DFT results

compound  space group  method  remark  result
MgZn₄S₃Te₂  R3m  MACE-MPA-0 (machine-learned potential)  -  formation energy -0.67 eV/atom
NbV₂SiC₄  P3m1  r²SCAN  without LO-TO splitting  highest zone-center phonon frequency 748 cm-1